SF6 on the siloxane-terminated α-quartz SiO2(0001) surface, 0.70 intact molecules per nm² by rev-vdW-DF2//r²SCAN+rVV10 (remark: not checked against measurements) → E_ads (negative for stable adsorption) -0.18 eV
W(NtBu)2(NMe2)2 adsorbed on β-Si3N4(0001) with 6.0 NH2 and 6.0 NH per nm², 0.67 intact molecules per nm² by r²SCAN+rVV10 (remark: not checked against measurements) → E_ads (negative for stable adsorption) -0.83 eV
BuSH adsorbed on bare TiN(100), 0.86 intact molecules per nm² by r²SCAN+rVV10 (remark: this method missed its lab check) → E_ads (negative for stable adsorption) -1.06 eV
tBuOH adsorbed on Ru(0001), with a full layer of H in fcc hollows, 0.99 intact molecules per nm² by r²SCAN+rVV10 (remark: not checked against measurements) → E_ads (negative for stable adsorption) -0.44 eV
SiH4(ads) on Mo5Si3(110) with Si termination by RPBE//rev-vdW-DF2 (remark: the same calculation in rev-vdW-DF2 missed its lab check; some starts fell apart, so it may be short-lived) → adsorption energy (negative values indicate binding) -0.52 eV
atomic F adsorbed on hydroxylated wurtzite ZnO(0001), with 5.6 bridging OH per nm², coverage 0.92 per nm² by r²SCAN+rVV10 (remark: not checked against measurements; a self-trapped state could be lower; the gap nearly closes, so it's sensitive to the cell and method; the slab has an unscreened polarization field) → E_ads (negative for stable adsorption) -3.02 eV, E_ads (vs. ½ F2) -2.16 eV
RuO4 adsorbed at the a-Al2O3 surface with an F density of 7.2 per nm², 0.90 intact molecules per nm² by HSE06-D3//r²SCAN+rVV10 (remark: not checked against measurements; one small patch, and a learned potential made the glass; the surface is metastable, as it has a lower form) → E_ads (negative for stable adsorption) -0.91 eV
HF adsorbed on hydroxylated hexagonal La2O3(0001) with 10.0 OH per nm², 0.83 intact molecules per nm² by HSE06-D3//r²SCAN+rVV10 (remark: not checked against measurements; one of several forms of this termination; the surface is metastable, as it has a lower form; at best metastable, as a reacted form is lower in r2SCAN+rVV10) → E_ads (negative for stable adsorption) -1.05 eV
CF3 adsorbed on hydroxylated m-HfO2(-111), 2.3 terminal + 2.3 bridging OH nm⁻², 0.76 intact molecules per nm² by ωB97M-V//r²SCAN+rVV10 (remark: not checked against measurements; a bond of the surface opens) → E_ads (negative for stable adsorption) -1.08 eV
AlH2(CH2CHCH2) adsorbed on Al/Ni-terminated NiAl(110) by rev-vdW-DF2 (remark: this method missed its lab check) → adsorption energy (negative values indicate binding) -2.12 eV, formation energy with Al(s), CH4(g) and H2(g) as reference states 1.98 eV
octafluorocyclobutane adsorbed on Si(111), with one H on each top Si atom, 0.87 intact molecules per nm² by HSE06-D3//r²SCAN+rVV10 (remark: not checked against measurements) → E_ads (negative for stable adsorption) -0.22 eV
SiCl2/Rh(111), clean surface, 1.01 intact molecules per nm² by rev-vdW-DF2 (remark: the same calculation in r2SCAN+rVV10 missed its lab check; at best metastable, as a reacted form is lower in r2SCAN+rVV10) → E_ads (negative for stable adsorption) -3.42 eV